According to r2SCAN meta-GGA, Nb2B (I4/mcm, no. 140) has a crystallographic density Dx of 7.92 g/cm3, a ΔE vs. competing phases of 91 meV atom⁻¹, an E_coh of 6.83 eV/atom and a DOS at the Fermi level of 0.55 per eV per atom.
According to r2SCAN meta-GGA, osmium tetraphosphide (P2_1/c, no. 14) has a r2SCAN-BTE phonon thermal conductivity at 300 K, maximised over all directions of 27.57 W/(m·K).
At the r2SCAN meta-GGA level, the (0001) surface of SrZr3N4 (R-3m, no. 166) shows a surface energy σ of 1.21 J/m^2.
At the r²SCANh level, Ca2Ti3O8 (C2/m) shows a formation enthalpy of -3.44 eV/atom.
At the r2SCAN meta-GGA level, PbSc2Te4 (P2/m, no. 10) shows a K0 of 39 GPa.
According to r²SCAN, with independent particles, Mg2FeIr5B2 (P4/mbm) has an optical constant k of the film at 193 nm of 1.88, an index of refraction of the film at 193 nm of 1.73 and an absorber thickness for OD = 3 at λ = 193 nm of 57 nm.
At the GW (G0W0@r²SCAN) level, MgZn4Te5 (P3m1, no. 156) (start: r²SCAN) shows a computed Eg of 2.49 eV.
At the Ziman's formula (on r²SCAN's electron-phonon coupling, with PBEsol's spin-orbit correction) level, Hf3SiN (Cmcm, no. 63) shows a phonon-limited TCR at 300 K (r2SCAN, including any SOC correction) of 0.397 % per K.
At the Boltzmann equation in r²SCAN+rVV10 level, AlGeTe3 (P-31m, no. 162) shows a coherence fraction κC/(κP + κC) at 300 K from r2SCAN BTE calculations of 3.87 %, a ratio of maximum to minimum directional lattice thermal conductivity at 300 K from the Boltzmann transport equation with the r2SCAN functional of 4.81, a lowest directional κL at 300 K (r2SCAN, phonon BTE) of 1.05 W/(m·K), an average relative linewidth ⟨Γ/ω⟩ at 300 K from the r2SCAN phonon Boltzmann equation of 2.39 % and an average lattice thermal conductivity at 300 K from the Boltzmann transport equation with r2SCAN of 3.70 W/(m·K).
According to r2SCAN meta-GGA, PdAg3 (I4/mmm) has a crystallographic density Dx of 10.74 g/cm3, a ΔE vs. competing phases of -1 meV atom⁻¹, an E_coh of 3.24 eV/atom and a DOS at the Fermi level of 0.27 per eV per atom.
According to r2SCAN meta-GGA, Ag4Au3 (Immm, no. 71) has a K0 of 124 GPa.
At the Slack's formula on r²SCAN's elastic constants level, indium phosphide shows a κ_lat at 300 K from Slack's equation of 13.6 W/(m·K). When it is measured, the thermal conductivity is 68 W/(m K) (cubic, 300 K).